DFT results

Crystal & Symmetry & Method & Calculated E_gap [eV] \\
\hline
monoclinic NaScAl4 & Pm, monoclinic & DFT (PBE) & 0.0 \\